DFT results

| formula | space group | functional | net magnetization [Bohr magnetons per atom] |
|---|---|---|---|
| AgV2O6 | P-1 | r²SCAN | 0.00 |